Simulation summary

gas-phase reaction SiI4 + H2S → SiI3(SH) + HI / ωB97M-V//PBE0-D3(BJ) (remark: not checked against measurements; the barrier from the reactants' complex may be much higher) / single-step enthalpy barrier at 298 K from separated reactants: 138.7 kJ mol⁻¹ / ΔG^‡ at 298 K, 1 bar for one step, referenced to isolated reactants: 179 kJ mol⁻¹ / ΔG^‡ at 500 K, 1 bar for one step, referenced to isolated reactants: 207 kJ mol⁻¹ / ΔG^‡ at 700 K, 1 bar for one step, referenced to isolated reactants: 234 kJ mol⁻¹
bare Ge(100) slab with p(2×2) dimer buckling, adsorbed product of the step Hf(NMe2)4 → Hf(NMe2)3* + NMe2*, areal coverage of 0.78 per square nanometer / r2SCAN on r2SCAN+rVV10 geometries (remark: the product may have lower forms) / ΔE_vac relative to the adsorbate-free surface: -1.29 eV
bare RuAl(110), C atom (bonded to 3 H and N; one of 6 alike) of intact adsorbed ZrCp(NMe2)3, coverage 1.00 per nm² / r2SCAN on r2SCAN+rVV10 geometries / Bader effective charge of carbon in the ground state: 0.35 e / Bader charge of C with the core hole (hole charge included): -0.78 e / adsorbate Bader electron gain in the core-hole state (overstates charge transfer): 0.59 / max–min spread in initial-state C 1s chemical shifts among like atoms: 0.44 eV
Zr in place of Hf at the 180° domain wall on (010) in polar orthorhombic (Pca21) Hf0.5Zr0.5O2, with the tetragonal pattern reversed and the polar layers in register, which is locally Pbca, cations ordered in planes that alternate along c, at +1% biaxial strain across the polar axis, charge 0, defect at (0, 0, 0) of the non-polar parent's cell, one defect per 53 Å² of wall, wall moving with oxygen crossing the cation plane / r2SCAN on r2SCAN+rVV10 geometries (remark: not checked against measurements) / energy barrier for the DW to step through the point defect, easy direction of motion: 0.820 eV / ΔE‡ of the domain-wall step through the defect, harder direction: 0.826 eV / E_a for domain-wall motion past the defect (overall, easy direction): 0.824 eV / maximum cumulative energy rise as the domain wall passes the defect, harder direction: 0.826 eV / DW migration barrier, defect-free, same wall area: 0.820 eV
amorphous SiO2 with 4.1 OH per nm², etch step (*O)3Si(OH) + HCl(g) → (*O)2SiCl(OH) + *OH (HCl breaking the Si-O back bond), at a site where one Si atom starts bonded to O at 1.60, O at 1.63, O at 1.64, O at 1.64 Å, 1.45 nm² cell / rev-vdW-DF2//r2SCAN+rVV10 (remark: not checked against measurements; one patch of a glass that a learned potential made; one site of one small amorphous model; the surface is metastable, as it has a lower form) / E_ads before reaction (negative = bound): -0.33 eV / ΔE from the separated reactants to the product: -0.42 eV / minimum ΔE_rxn over the sites sampled (separated reactants → product): -1.01 eV
third saddle point along the reaction coordinate for Si–N cleavage by HF2⁻ in water (SiBN modeled as a Si(OH)3-NHBH2 cluster), 3 further explicit waters, etchant at 1 mol/L, associative path; at this point: Si-N breaks / B3LYP-D4/C-PCM / distance between the central Si and the leaving N: 2.352 Å / imaginary frequency (absolute value): 213 cm^-1
the intermediate in the aqueous cleavage of the In-P bond of InCl2(H2O)-PH2 (a cluster model of InP) by water, 3 further explicit waters, in pure water, hydrolysis; at this point: with the bond whole and no new group other than water on the metal / ωB97M-V/SMD//B3LYP-D4 / WBI(In–P_leaving): 0.49 / IAO partial charge of the central In: 1.22 e / IAO-derived partial atomic charge on the P being displaced: 0.22 e
Cl⁻ + VOCl2⁺ ion-pair channel of gas-phase VOCl3 under electron impact / CCSD(T)//ωB97X-D3(BJ) (remark: not checked against measurements; some of this molecule's thresholds have a large triples correction) / thermochemical threshold at 0 K: 9.62 eV
clean (101) facet of anatase-phase TiO2, ordered monolayer of the carboxylic acid C3H6O2 (R-COOH → RCOO* + H*, R = ethyl, H* on a surface anion), grafting density 2.58 molecules/nm², 1 per simulation cell / optB88-vdW on rev-vdW-DF2 geometries (remark: this kind of calculation missed its lab check; such changes were mostly too negative) / work function shift relative to the uncoated surface, from the vacuum potential step in the absence of band bending: -1.55 eV
reaction SiH4* + Cl* → SiH3* + HCl* on Co/Si-terminated CoSi(100) precovered with 8.5 Cl per nm², cell cross-section 1.17 nm^2 / rev-vdW-DF2 (remark: this method missed its lab check on clean surfaces' barriers; the surface itself rearranges; the layer rearranges into a higher form than its reference, and a lower one may exist; the barrier may be too high, as the path starts above the reactants' lowest state) / E_a relative to separately adsorbed reactants: 1.94 eV
monoclinic HfO2 (P21/c), Ti on Hf's site, neutral, 1e20 defects/cm³, averaged over directions / PBEsol (partly with r2SCAN force constants) + T-matrix and Boltzmann transport (remark: the same calculation in r2SCAN missed its lab check; the host's anharmonic force constants fit less well than usual) / κ_L (300 K, boundary MFP 20 nm): 5.05 W/(m K) / κ_L (300 K, boundary MFP 100 nm): 7.88 W/(m K) / κ_L (300 K, boundary MFP 1000 nm): 11.0 W/(m K)
underdense amorphous InGaZnO4 of density 5.53 g/cm³, O vacancy holding two H (charge +1; as two H on metals; the missing O was bonded to 2 In, 1 Ga and 1 Zn; nearest metals Ga at 1.7 Å, Zn at 2.0 Å, In at 2.6 Å, In at 2.9 Å and Ga at 3.1 Å) / HSE06 on r2SCAN geometries (remark: not checked against measurements; a learned potential made the glass; the structure isn't a minimum in HSE06; this form is never the stable one in HSE06) / standard deviation of the complete electron paramagnetic resonance line shape from hyperfine coupling to indium, gallium and hydrogen nuclei: 17.0 mT / standard deviation of the full EPR spectrum due to In, Ga and H hyperfine splittings excluding the largest-contributing nucleus: 6.4 mT / effective fraction of the ~170-atom cell over which the spin is delocalised (participation ratio): 0.020
amorphous oxide of Ga and Zn in the atomic ratio 2:1, O atom (bonded to 1 Ga and 3 Zn at 1.80 to 2.11 Å), undefected host, quenched structure no. 2 / r2SCAN (remark: such values missed their lab check; a learned potential made the glass) / nuclear quadrupole coupling constant C_Q of ¹⁷O: -5.03 MHz / η (EFG): 0.23
the reaction MoOCl4(g) + CO(g) → Mo(s) + CO2(g) + 2 Cl2(g) / CCSD(T) with measured sublimation enthalpies / heat of reaction at 298 K (ΔH): 2.68 eV
NH2/NH-terminated amorphous Si3N4 (4.3 NH2/nm², 4.3 NH/nm²), reaction N-H* + Ru(EtCp)(dmpd) → N-Ru(dmpd)* + EtCpH (Ru(EtCp)(dmpd) = (2,4-dimethylpentadienyl)(ethylcyclopentadienyl)ruthenium) at a full inhibitor layer of butanal (bound by butanal → C4H8O*; 0.9 per nm²), 1.16 nm² supercell, gas pressure 10 Pa / transition-state theory on optB88-vdW//r2SCAN+rVV10 (remark: not checked against measurements; crowded by its periodic images; its edge-sharing tetrahedra may be unusually reactive; one patch of a glass that a learned potential made; the product can fall back, so it assumes a further step that takes 1 s; the slab has a lower form; with estimated vibrations) / log₁₀ of the net reaction rate per surface site (s⁻¹) at 150 °C, side reactions ignored: -15.7 / log₁₀ of the net reaction rate per surface site (s⁻¹) at 250 °C, side reactions ignored: -14.9 / log₁₀ of the net reaction rate per surface site (s⁻¹) at 350 °C, side reactions ignored: -12.6
fluorinated wz-ZnO(10-10), 11.9 F nm⁻², reaction Zn(tfac)* + F* → Zn vacancy + ZnF(tfac)(g) (tfac = trifluoroacetylacetonate) at a top Zn atom (originally bonded to 4 F and 1 O), 1.34 nm^2 surface supercell / rev-vdW-DF2//r2SCAN+rVV10 (remark: not checked against measurements; the surface is metastable, as it has a lower form) / etch product desorption energy: 2.05 eV
reaction 2 Ni(acac)2(g) + 1/2 Si2Cl6(g) + 31/2 H2(g) → Ni2Si(s) + 10 C2H4(g) + 3 HCl(g) + 8 H2O(g), acac: acetylacetonate / optB88-vdW//rev-vdW-DF2 (remark: this method missed its lab check, putting depositions too far uphill) / ΔE_elec of reaction: 2.45 eV / Gibbs free energy of reaction at 200 °C and 1 bar partial pressure of each gas: -0.12 eV / Gibbs free energy of reaction at 300 °C and 1 bar partial pressure of each gas: -0.99 eV / Gibbs free energy of reaction at 400 °C and 1 bar partial pressure of each gas: -1.81 eV
one substitutional titanium atom on the molybdenum sublattice 2.4 Å below the hexagonal MoSi2(10-11) surface terminated by silicon / RPBE on rescaled rev-vdW-DF2 geometries (remark: the same calculation in rev-vdW-DF2 missed its lab check on pure metals) / substitution energy of Ti for Mo relative to bulk Ti and bulk Mo: -0.02 eV / segregation energy relative to the equivalent site 4.6 Å below the surface (negative if this site is favored): 0.20 eV
monoclinic As2Te3, Ge dopant on an As site, at the 4i position with 6 Te nearest neighbours at 2.87 Å on average / DD-RSH-CAM (remark: a charge may not be stable; this method missed its lab check) / maximum stable charge state: 1 e
[In(S2O3)(H2O)5]⁺ in aqueous solution, octahedral, singlet, ligand bound by 1 S; ligand, in any protonation state: thiosulfate / ωB97M-V/SMD//B3LYP-D4 with 12 explicit outer waters (remark: a structure keeps a stray imaginary mode) / net intrinsic atomic orbital charge of the outer-sphere water molecules: 0.45 e
gaseous IrCp(CO)(N2)⁺, doublet, cation of: carbonyl(cyclopentadienyl)(dinitrogen)iridium / ωB97X-D3(BJ) / ZPE: 2.786 eV
gaseous MoEtCl4, name: tetrachloro(ethyl)molybdenum / ωB97X-D3(BJ) / minimum Cl atomic spin population (Hirshfeld): 0.00 / highest Hirshfeld spin population among the chlorine atoms: 0.07
β-Ga2O3, pair made of a C dopant on an O site and a H interstitial defect, charge -1, at a 3-fold site of O, Cs symmetry, local vibrational mode: the highest of 4, mainly a stretch of C-H / RPBE at r2SCAN's lattice / ω_harm: 3158 cm^-1
the aqueous cleavage of the B-O bond of B(OH)2-OSi(OH)3 (a cluster model of borosilicate glass) by water (helped by acetic acid), 3 further explicit waters, etchant at 1 mol/L, associative path / r2SCAN-D4/SMD//B3LYP-D4 (remark: this method missed its lab check) / reactant-complex free energy at 25 °C, referenced to the free reactants: -0.1 kJ mol⁻¹ / free energy of the B–O bond-forming transition state TS1 relative to the isolated reactants at 25 °C: 36.4 kJ mol⁻¹ / Gibbs free energy of the first intermediate (adduct) relative to the separated reactants at 25 °C: 19.3 kJ mol⁻¹ / free energy of intermediate 2 (an adduct) with respect to the isolated reactants at 25 °C: 37.1 kJ mol⁻¹ / Gibbs energy ΔG of the B–O bond-breaking transition state TS3 at 25 °C referenced to infinitely separated reactants: 39.3 kJ mol⁻¹ / G(product complex) − G(separated reactants) at 25 °C: 5.3 kJ mol⁻¹
Ge-Ge bond cleavage by NH3 in the germanium cluster model Ge(GeH3)(OH)2-GeH3 in water, 3 additional explicit water molecules, 1 M etchant, direct pathway without adduct formation / ωB97M-V/SMD//B3LYP-D4 (remark: this method missed its lab check; ωB97M-V's barriers for Ge and SiGe are far above those from measured etch rates) / in vacuo electronic energy contribution to the free energy of activation at 25 °C: 137.9 kJ mol⁻¹ / continuum solvation contribution to the Gibbs energy of activation at 25 °C: -49.4 kJ mol⁻¹ / ΔZPVE term in ΔG‡ (25 °C): -7.7 kJ mol⁻¹ / ΔH_therm contribution to ΔG‡(25 °C): -0.2 kJ mol⁻¹ / contribution of the entropy of activation to ΔG‡ at 25 °C (−TΔS‡): 51.1 kJ mol⁻¹
amorphous oxide of In and Zn in the atomic ratio 1:5, O atom (neighbours Zn at 2.00 Å (which has 4 O), Zn at 2.00 Å (3 O), Zn at 2.03 Å (4 O), In at 2.19 Å (6 O); 2.61 Å from the defect) at interstitial H (charge -1; as H on metal; nearest metals Zn at 1.7 Å, Zn at 1.7 Å, In at 2.7 Å, In at 3.0 Å and Zn at 3.0 Å) / HSE06 ΔSCF on r2SCAN geometries (remark: not checked against measurements; a learned potential made the glass; usually not the lowest form at this charge; without the cell's charged background, about 0.2 eV higher per unit of positive charge) / O 1s core-level binding energy shift relative to the O average in the defect-free film: -0.26 eV
AlN (P63mc), wurtzite structure, in shear on (0001) along [1-100], other stresses relaxed / PBEsol (remark: the same calculation in r2SCAN missed its lab check) / theoretical strength in shear τ_th (first local maximum of the Cauchy stress): 18.9 GPa
one Mo atom filling a monovacancy 4.6 Å beneath the W(100) surface / BEEF-vdW on rescaled rev-vdW-DF2 geometries (remark: the same calculation in rev-vdW-DF2 missed its lab check on pure metals) / substitution energy of Mo for W relative to bulk Mo and bulk W: -0.05 eV
the gas-phase dissociative electron attachment e⁻ + BBr3(NCMe) → BBr2(NCMe)⁻ + Br, NCMe: acetonitrile / CCSD(T)//ωB97X-D3(BJ) (remark: not checked against measurements) / thermochemical threshold at 0 K: 1.23 eV
amorphous oxide of Ga and Zn in the atomic ratio 1:2, Ga atom (bonded to 4 O at 1.84 to 1.86 Å), undefected host, quenched structure no. 1 / r2SCAN (remark: such values missed their lab check; a learned potential made the glass) / ⁷¹Ga quadrupolar coupling constant C_Q: 9.4 MHz / η (EFG): 0.80
Si(100)-(2×1), with one H on each dimer atom, etch step H2O2(g) → H2O (near the surface, with no covalent bond to it) + O (on the site's own Si and its neighbour Si), with the surface's Si-Si parted (the first reaction of H2O2 near the Si-O back bond of (*O)(*Si)(*SiH)SiH; O inserted in one of its back bonds), 1.18 nm² cell / HSE06-D3(BJ)//r2SCAN+rVV10 with a ωB97M-V cluster correction (remark: not checked against measurements) / adsorption energy E_ads before reaction (negative = exothermic): -0.34 eV / reaction energy ΔE_r (product relative to isolated reactants): -5.92 eV
krypton–lanthanum neutral-atom pair in isolation, lowest electronic state found, unrestricted calculation / scalar-relativistic r2SCAN / total spin squared ⟨S²⟩ at an interatomic distance of 0.35 Å: 0.76 / total spin squared ⟨S²⟩ at an interatomic distance of 0.4 Å: 3.76 / total spin squared ⟨S²⟩ at an interatomic distance of 0.45 Å: 0.75 / total spin squared ⟨S²⟩ at an interatomic distance of 0.5 Å: 0.75 / total spin squared ⟨S²⟩ at an interatomic distance of 0.6 Å: 15.77 / total spin squared ⟨S²⟩ at an interatomic distance of 0.7 Å: 0.76